Calculated properties

| Crystal | Space group | Case | Method | Remark | Result |
|---|---|---|---|---|---|
| IGZO (InGaZnO4) | P2/m | Pt atom occupying a Ga lattice site (Pt_Ga), Ga and Zn ordered in rows, charge 0, spin 1/2, about Cs symmetry, nucleus: Zn with 4 O at 1.98 to 2.01 Å, 3.11 Å from the atom with the most spin, mean of 2 alike | PBEsol on HSE06 geometries | - | ⁶⁷Zn quadrupolar coupling constant CQ 6.65 MHz; net spin within the atom's Voronoi cell 0.018 electrons |
| SiCl3OCH3 adsorbed on Si-terminated TaSi2(10-12) | - | - | RPBE//rev-vdW-DF2 | the same calculation in rev-vdW-DF2 missed its lab check | adsorption energy ΔE_ads (exothermic negative) 0.26 eV; formation energy against CH4(g), H2O(g), SiH4(g), HCl(g) and H2(g) -1.30 eV |
| amorphous SiO2 with 4.1 OH per nm² | - | tris(dimethylamino)silane adsorbed on a full inhibitor layer of (dimethylamino)trimethylsilane (bound by SiMe3(NMe2) + H* → SiC3H9* + C2H7N; 2.8 per nm²), less one molecule per cell,, 1.45 nm² cell | optB88-vdW//r²SCAN+rVV10 | not checked against measurements; one patch of a glass that a learned potential made; the slab has a lower form | molecular E_ads, negative for exothermic adsorption -0.98 eV |
| SiBr4 + Al(CH3)2Cl → SiBr3Cl + Al(CH3)2Br (gas-phase ligand exchange) | - | - | PW6B95-D3(BJ)//ωB97X-D3(BJ) | not checked against measurements | ΔHr(T = 298 K) -3.9 kJ/mol |
| free-standing (001) slab of polar orthorhombic (Pca21) HfO2 with 6 cation layers | - | polar axis ∥ c, per 1×2 cell (52 Å²): 2 adsorbed OH⁻ (+P face), 2 adsorbed H⁺ (−P face), 1 Ce_Hf (outermost cation layer, +P face) | r²SCAN+rVV10 | not checked against measurements | ECN_av(Ce) 4.6; average bond length around cerium 2.201 Å; average Bader charge on the cerium atoms 2.35 e; mean per-bond change in bond vector at large distances from the dopants 0.01 Å |
| free-standing (001) slab of polar orthorhombic (Pca21) HfO2 with 6 cation layers | - | polar c axis, 1×2 supercell, 3 F⁻ adsorbed on the positive surface and as many O replaced by F on the negative surface per 52 Å² cell | r²SCAN on r²SCAN+rVV10 geometries | not checked against measurements | E(parent bulk) − E(monoclinic P21/c bulk) 61.7 meV per cation |
| gas-phase reaction SnMe3(OMe) → SnHMe3 + HCHO | - | - | r²SCAN-D4//PBE0-D3(BJ) | not checked against measurements | one-step enthalpy of the transition state relative to the reactants at 298 K 196.9 kJ/mol |
| α-gallium oxide | - | Ge atom occupying a Ga lattice site (Ge_Ga) | r²SCAN with HSE06 band edges | this method missed its lab check | most positive thermodynamically stable charge state 1 e; q_min (lowest stable charge state) 0.00 e |
| hydrogen-passivated silicon (001) 2×1 surface having SB steps without rebonded edge atoms | - | reaction SiH4(g) + H* → SiH3* + H2(g) (exchange with a surface group; the molecule's Si atom gives one of its own H atoms to the leaving group, and takes the surface's) at a surface Si atom at a step's edge, 4.73 nm² surface cell | ωB97M-V//r²SCAN+rVV10 | not checked against measurements | energy of adsorption before reaction, with negative values for bound states -0.24 eV; overall reaction energy, from separated reactants to separated products 0.03 eV; energy of the adsorbed products relative to the separated reactants, before desorption -0.01 eV; E_des (product) 0.04 eV |
| tungsten carbide (WC) | P-6m2 | Ni atom occupying a C lattice site (Ni_C), chemical potentials bounded by the elemental phases or spontaneous vacancy formation, competing compounds not considered | PBEsol on r²SCAN geometries | not checked against measurements | Ni impurity formation energy in the W-rich limit, referenced to bulk Ni 5.01 eV; Ni impurity formation energy in the C-rich limit, referenced to bulk Ni 5.50 eV |
| alpha-gallium nitride | - | Ru atom occupying a Ga lattice site (Ru_Ga) | r²SCAN | the spin is unsure | number of unpaired electrons in the +3 charge state 2; number of unpaired electrons in the +2 charge state 1; number of unpaired electrons in the +1 charge state 0.0; number of unpaired electrons in the 0 charge state 1; local magnetic moment on the Ru atom in charge state +3, within its PAW sphere 1.08 Bohr magnetons; local magnetic moment on the Ru atom in charge state +2, within its PAW sphere 0.61 Bohr magnetons |
| orthorhombic Hf0.5Zr0.5O2 between W(001) electrodes with 6.0 more O per nm² | - | model's only W atom bonded to six W and three O in the electrode in a stack | PBEsol on r²SCAN geometries | atoms' shifts narrowly missed their lab check; one small model of the interface; the stack has a lower, rebuilt form | initial-state W 4f CLS vs. the electrode-interior average 1.00 eV |
| bare W(110) surface | - | reaction AlEt3 → AlEt2* + Et* (AlEt3 = triethylaluminium) at a full inhibitor layer of aniline (bound by aniline → C6H6N* + ½ H2; 2.0 per nm²), less one molecule per cell,, at a gas pressure of 10 Pa, in a 1.48 nm² simulation cell | transition-state theory on rev-vdW-DF2//r²SCAN+rVV10 | not checked against measurements; an unconfirmed saddle; with estimated vibrations | log10 of the site-normalised net rate (s⁻¹) at 150 °C, parallel reactions not considered 4.4; log10 of the site-normalised net rate (s⁻¹) at 250 °C, parallel reactions not considered 4.3; log10 of the site-normalised net rate (s⁻¹) at 350 °C, parallel reactions not considered 4.3 |
| Cl on O's site in amorphous In-Ga-Zn oxide (In:Ga:Zn = 2:3:1) | - | at an O site originally bonded to Ga at 1.88 Å, Ga at 2.02 Å, Zn at 2.12 Å, In at 2.22 Å | DD-PBE0 | a learned potential made the glass; not checked against measurements; one site in one model | (−1/+1) level's depth below the conduction band minimum -0.18 eV |
| gallium arsenide (GaAs) | F-43m | H_i at the Ga-terminated core of the 30° Shockley partial, Burgers vector 1/6⟨112⟩, line along ⟨110⟩, glide plane (111), core structure: glide set, with its core atoms paired along the line, one defect per 16.0 Å of line | dielectric-dependent r²SCAN hybrid on r²SCAN geometries | the same calculation in r2SCAN missed its lab check in Si; includes the potential of a charged line, which depends on the cell | binding energy to the dislocation in charge state +1 (positive = attractive) 1.63 eV |
| Er-doped monoclinic ZrO2 (P21/c) with Er on 18.8% of cation sites and charge-compensating vacancies on 4.69% of O sites | - | cell and ions relaxed to zero stress, single Zr26Er6O61 SQS cell | GGA-PBEsol | not checked against measurements | shortest lattice parameter of the pseudocubic cell 5.195 Å; bpc (apc ≤ bpc ≤ cpc) 5.222 Å; longest pseudocubic lattice constant 5.332 Å |
| an extra Na atom in amorphous Zr2Al2O7 | - | charge +1, mean over cells | PBEsol on r²SCAN geometries | not checked against measurements; a learned potential made the glass | barrier for 10 Å migration out of its deepest site 2.18 eV |
| single Cu adatom on Ru(0001) with Pb in a quarter of its top layer | - | - | transition-state theory on PBEsol | not checked against measurements; the added element's arrangement is assumed | hopping rate per path in the easiest direction at 25 °C 85 s⁻¹; hopping rate per path in the easiest direction at 100 °C 13000 s⁻¹; hopping rate per path in the easiest direction at 250 °C 3.7e+06 s⁻¹; hopping rate per path in the easiest direction at 400 °C 8.8e+07 s⁻¹ |
| CH2NH2(a) → CH2NH(a) + H(a) on the Ni(111) facet | - | - | RPBE//rev-vdW-DF2 | not checked against measurements | reaction energy with each species adsorbed separately 0.21 eV |
| bare Cu(111) surface | - | ethanethiol adsorbed, at a gas pressure of 10 Pa, in a 0.88 nm² simulation cell | transition-state theory on optB88-vdW//r²SCAN+rVV10 | not checked against measurements | log10 of the equilibrium site occupancy (fraction of sites) by the intact molecule at 250 °C, neglecting reactions -5.2 |
| decomposition of adsorbed Ru(CH3C(CH2)CH3)Cl3 into adsorbed RuCl3 and adsorbed CH3C(CH2)CH3 on the Al-terminated (100) surface of RuAl | - | - | r²SCAN+rVV10//rev-vdW-DF2 | this method puts whole depositions too far uphill; a bond is so stretched that an adsorbate may be little more than its pieces | reaction energy with each species adsorbed separately 1.10 eV |
| non-crystalline TiO2 with 4.1 surface OH groups per square nanometer | - | reaction [C2H3O2]* + Ru(tmm)(CO)3 → [C2H3O2]Ru(tmm)(CO)2* + CO (Ru(tmm)(CO)3 = tricarbonyl(trimethylenemethane)ruthenium) at a full inhibitor layer of acetic acid (bound by AcOH + OH* → C2H3O2* + H2O; 4.1 per nm²), 1.46 nm² supercell | optB88-vdW//r²SCAN+rVV10 | not checked against measurements; one patch of a glass that a learned potential made | energy of the adsorbed products relative to the separated reactants 0.50 eV; energy of the separated products relative to the separated reactants 0.83 eV |
| the gas-phase dissociative electron attachment e⁻ + SiOF(OH) → SiF(OH)⁻ + O | - | - | CCSD(T)//ωB97X-D3(BJ) | not checked against measurements | 0 K thermochemical threshold energy 5.57 eV |
| gaseous Hf(OMe)3 | - | name: trimethoxohafnium | ωB97X-D3(BJ) | - | ZPE 3.384 eV |
| amorphous In-Ga-Zn oxide (In:Ga:Zn = 1:3:2) | - | O atom (bonded to 2 In, 1 Ga and 1 Zn; 3.05 Å from the defect) at interstitial H (charge -1; as H on metal; nearest metals In at 1.7 Å, Zn at 1.9 Å, Ga at 2.3 Å, Ga at 2.9 Å and In at 3.3 Å) | r²SCAN | not checked against measurements; a learned potential made the glass; usually not the lowest form at this charge; without the cell's charged background, about 0.2 eV higher per unit of positive charge; with the core hole its sign may differ | initial-state O 1s core-level binding energy shift relative to the O average in the defect-free film 0.10 eV; initial-state O 1s core-level binding energy shift relative to the same atom in the defect-free structure 0.13 eV |
| 4H-SiC | P63mc | C on Si's site next to F on C's site, in its lowest form at each charge | r²SCAN | not checked against measurements | lowest principal value of the force dipole tensor at defect charge q = +1, Fermi level at the top of the valence band (positive when it dilates the crystal) -14.1 eV; middle of the three eigenvalues of the elastic dipole P, charge state q = +1, Fermi level pinned at the VBM, P > 0 for expansion -3.2 eV; P_max(q = +1, EF = E_VBM), largest eigenvalue of the elastic dipole tensor (positive = expansion) 6.8 eV |
| gas-phase ion-pair dissociation e⁻ + TeO2Br2 → TeOBr2⁺ + O⁻ + e⁻ | - | - | r²SCAN-D4//ωB97X-D3(BJ) | not checked against measurements | 0 K thermochemical threshold energy 10.60 eV |
| SiCl4 adsorbed on Ge(110), with one H on each top Ge atom | - | coverage 0.74 per nm², intact | r²SCAN+rVV10 | - | substrate deformation energy E_def,sub 0.00 eV; adsorbate deformation energy 0.00 eV; interaction energy between the deformed adsorbate and the deformed surface -0.30 eV; change in nonlocal dispersion energy on adsorption -0.23 eV; ΔE_ZPE on adsorption 0.01 eV; highest-frequency harmonic mode of the adsorbate 615 cm-1 |
| non-crystalline Al2O3 with 7.2 surface OH groups per square nanometer | - | reaction SiMe2(NMe2)2 → SiMe2(NMe2)* + NMe2* (SiMe2(NMe2)2 = bis(dimethylamino)dimethylsilane), 1.11 nm² supercell | ωB97M-V//r²SCAN+rVV10 | not checked against measurements; a product has no bond to the surface, and might desorb; one patch of a glass that a learned potential made; other bonds change too; the slab has a lower form | reaction energy before product desorption, relative to the separated reactants, with the surface annealed -1.42 eV |
| formation of the Br⁺ fragment ion from gaseous BHBr⁺ by neutral loss of BH | - | - | ωB97M-V//ωB97X-D3(BJ) | not checked against measurements | energy change on dissociation at 0 K 7.88 eV |
| (10-10) surface of AlN with one OH group bound to each outermost aluminum atom and one hydrogen atom to each outermost nitrogen atom | - | C atom (in C3H9Si; bonded to 3 H and Si; one of 3 alike) of the adsorbed product of the step O-H* + SiMe3(NMe2) → O-SiMe3* + HNMe2, adsorption density 1.08 nm⁻² | r²SCAN+rVV10 | the surface is metastable, as it has a lower form; the product may have lower forms | bond length d(C-H) 1.09 Å; bond length d(C-Si) 1.87 Å; vertical offset Δz from the highest non-H atom of the pre-adsorption surface 1.9 Å |
| the gas-phase ion-pair formation e⁻ + Nb(NtBu)(OH)2 → Nb(NtBu)(OH)⁺ + OH⁻ + e⁻ | - | - | r²SCAN-D4//ωB97X-D3(BJ) | not checked against measurements | 0 K thermochemical threshold energy 9.88 eV |